Simulation summary

Calculations on gaseous Mg(NEtMe)(OH) (name: (ethylmethylamido)(hydroxo)magnesium) with ωB97M-V//ωB97X-D3(BJ) yield a N 2p share of the orbital emptied by vertical ionization of 76 %, a H 1s share of the orbital emptied by vertical ionization of 19 % and a root-mean-square radius of the orbital emptied by vertical ionization of 1.5 Å.

With ωB97M-V//ωB97X-D3(BJ), we obtain for gaseous SiCl3(Me-amd) (name: trichloro(N,N'-dimethylacetamidinato)silane) a N 2p share of the orbital emptied by vertical ionization of 82 %, a H 1s share of the orbital emptied by vertical ionization of 11 % and a root-mean-square radius of the orbital emptied by vertical ionization of 1.8 Å.

Calculations on gaseous GeCl3(NiPr2) (name: trichloro(diisopropylamino)germane) with ωB97M-V//ωB97X-D3(BJ) yield a N 2p share of the orbital emptied by vertical ionization of 69 %, a C 2p share of the orbital emptied by vertical ionization of 16 %, a Cl 3p share of the orbital emptied by vertical ionization of 5 % and a root-mean-square radius of the orbital emptied by vertical ionization of 1.7 Å.

With ωB97M-V//ωB97X-D3(BJ), we obtain for gaseous Sn(NMe2)3 (name: tris(dimethylamido)tin) a N 2p share of the orbital emptied by vertical ionization of 45 %, a Sn 5p share of the orbital emptied by vertical ionization of 22 %, a Sn 5s share of the orbital emptied by vertical ionization of 17 %, a H 1s share of the orbital emptied by vertical ionization of 8 % and a root-mean-square radius of the orbital emptied by vertical ionization of 2.3 Å.

With ωB97M-V//ωB97X-D3(BJ), we obtain for gaseous Mg(iPr-amd)2 (name: bis(N,N'-diisopropylacetamidinato)magnesium) a N 2p share of the orbital emptied by vertical ionization of 87 %, a C 2p share of the orbital emptied by vertical ionization of 7 % and a root-mean-square radius of the orbital emptied by vertical ionization of 1.9 Å.

Calculations on gaseous NMe (name: methylnitrogen) with ωB97M-V//ωB97X-D3(BJ) yield a N 2p share of the orbital emptied by vertical ionization of 79 %, a H 1s share of the orbital emptied by vertical ionization of 15 %, a C 2p share of the orbital emptied by vertical ionization of 5 % and a root-mean-square radius of the orbital emptied by vertical ionization of 1.2 Å.

Calculations on gaseous InCl2(NH2) (name: amidodichloroindium) with ωB97M-V//ωB97X-D3(BJ) yield a N 2p share of the orbital emptied by vertical ionization of 87 %, a Cl 3p share of the orbital emptied by vertical ionization of 6 % and a root-mean-square radius of the orbital emptied by vertical ionization of 1.4 Å.

Calculations on gaseous PH2(NHMe) (name: (methylamino)phosphine) with ωB97M-V//ωB97X-D3(BJ) yield a N 2p share of the orbital emptied by vertical ionization of 71 %, a H 1s share of the orbital emptied by vertical ionization of 21 % and a root-mean-square radius of the orbital emptied by vertical ionization of 1.5 Å.

Calculations on gaseous InCl2(NSi2H6) (name: dichloro(disilylamido)indium) with ωB97M-V//ωB97X-D3(BJ) yield a N 2p share of the orbital emptied by vertical ionization of 67 %, a H 1s share of the orbital emptied by vertical ionization of 26 % and a root-mean-square radius of the orbital emptied by vertical ionization of 1.8 Å.

Calculations on gaseous SiI(NMe2)3 (name: tris(dimethylamino)iodosilane) with ωB97M-V//ωB97X-D3(BJ) yield a N 2p share of the orbital emptied by vertical ionization of 62 %, a I 5p share of the orbital emptied by vertical ionization of 18 %, a H 1s share of the orbital emptied by vertical ionization of 14 % and a root-mean-square radius of the orbital emptied by vertical ionization of 2.1 Å.

With ωB97M-V//ωB97X-D3(BJ), we obtain for gaseous TaCl4(NEtMe) (name: tetrachloro(ethylmethylamido)tantalum) a N 2p share of the orbital emptied by vertical ionization of 53 %, a Cl 3p share of the orbital emptied by vertical ionization of 20 %, a H 1s share of the orbital emptied by vertical ionization of 10 %, a C 2p share of the orbital emptied by vertical ionization of 8 %, a Ta 5d share of the orbital emptied by vertical ionization of 8 % and a root-mean-square radius of the orbital emptied by vertical ionization of 2.0 Å.

Calculations on gaseous Hf(NMe2)3(NEtMe) (name: tris(dimethylamido)(ethylmethylamido)hafnium) with ωB97M-V//ωB97X-D3(BJ) yield a N 2p share of the orbital emptied by vertical ionization of 72 %, a H 1s share of the orbital emptied by vertical ionization of 18 %, a Hf 5d share of the orbital emptied by vertical ionization of 5 % and a root-mean-square radius of the orbital emptied by vertical ionization of 1.9 Å.

With ωB97M-V//ωB97X-D3(BJ), we obtain for gaseous BMe2(NSi2H6) (name: (disilylamino)dimethylborane) a N 2p share of the orbital emptied by vertical ionization of 57 %, a H 1s share of the orbital emptied by vertical ionization of 28 %, a B 2p share of the orbital emptied by vertical ionization of 6 %, a C 2p share of the orbital emptied by vertical ionization of 5 % and a root-mean-square radius of the orbital emptied by vertical ionization of 1.9 Å.

Calculations on gaseous AlF(NH2)2 (name: diamidofluoroaluminium) with ωB97M-V//ωB97X-D3(BJ) yield a N 2p share of the orbital emptied by vertical ionization of 99 % and a root-mean-square radius of the orbital emptied by vertical ionization of 1.9 Å.

Calculations on gaseous TaF4(NHtBu) (name: (tert-butylamido)tetrafluorotantalum) with ωB97M-V//ωB97X-D3(BJ) yield a N 2p share of the orbital emptied by vertical ionization of 64 %, a C 2p share of the orbital emptied by vertical ionization of 16 %, a Ta 5d share of the orbital emptied by vertical ionization of 9 %, a F 2p share of the orbital emptied by vertical ionization of 5 % and a root-mean-square radius of the orbital emptied by vertical ionization of 1.6 Å.

Calculations on gaseous Ta(NMe2)5 (name: pentakis(dimethylamido)tantalum (PDMAT)) with ωB97M-V//ωB97X-D3(BJ) yield a N 2p share of the orbital emptied by vertical ionization of 77 %, a H 1s share of the orbital emptied by vertical ionization of 16 % and a root-mean-square radius of the orbital emptied by vertical ionization of 2.3 Å.